DFT results

At the rVV10 level, VMo₂S₅Se in #156 shows a net magnetization of 0.09 μB per atom.
At the DFT (LDA) level, Ba₂IrZnO₆ in #225 ((001)-plane biaxial strain: +2%) (remark: not the ground state) shows a net magnetization of 0.21 μB per atom.
According to PBEsol+U, ZnCrF₆ in #148 (uniaxially strained by -2.4% along [0001]) has a net magnetization of 0.25 μB per atom.
According to BLYP, RhNiCu₂ in #25 has a net magnetization of 0.31 μB per atom.
At the N12 level, MnS₂ in #166 ((0001)-plane biaxial strain: +3.6%) shows a net magnetization of 0.99 μB per atom.
At the LAK level, Ti₂MoNi in #225 (in the Ti₂MoAl lattice) shows a net magnetization of 0.06 μB per atom.
At the DFT (LDA) level, VSe in #194 ((0001)-plane biaxial strain: -2.4%, cell clamped out of plane) (remark: not the ground state) shows a net magnetization of 0.67 μB per atom.
Measurements on Fe2C (ε) find a saturation moment per atom of 1.15 μB. According to DFT-r2SCAN, Fe₂C in #140 has a net magnetization of 1.48 μB per atom.
According to DFT-PBEsol, Mo₂AlSb₃ in #115 has a net magnetization of 0.15 μB per atom.
According to DFT-HSE06, Ag₄RhNi in #97 has a net magnetization of 0.23 μB per atom.
According to r²SCAN+rVV10, CuGeF₆ in #2 ((001)-plane biaxial strain: -1%) has a net magnetization of 0.12 μB per atom.
According to BEEF-vdW, EuAgSeF in P4/nmm has a net magnetization of 1.74 μB per atom.